Formula & Symmetry & Case & Functional & Volume [Å3/atom] \\
\hline
YGaN2 & P4/mmm & at 3 GPa & PET-OMAD-S (machine-learned potential) & 12 \\
Pt$_{3}$Ga$_{2}$Sn$_{2}$ & Cm & - & SevenNet-l3i5 (machine-learned potential) & 20 \\